When the Zn_Si substitutional defect at the (110) twin boundary in MnP-type NiSi (0.68 nm² per solute atom) is calculated with DFT (PBEsol) (remark: not checked against measurements), the E_seg,min (from a substitutional site in bulk NiSi, negative if bound) is -0.34 eV.